First-principles data

MoGeSi (I4mm)
functional: PBE
bulk modulus: 180 GPa

GaInTe2, Zn_{Ga} center in a sheet, 1 out of 9
functional: PBEsol+D3
work function: 5.05 eV

SnIn (010) (C2/m), 5.7 Å thick film
functional: PBE
work function: 4.06 eV

Zn2Mg3O5 (001) (Immm), 15.0 Å thick film
functional: PBE+D3(BJ)
ionization potential: 4.26 eV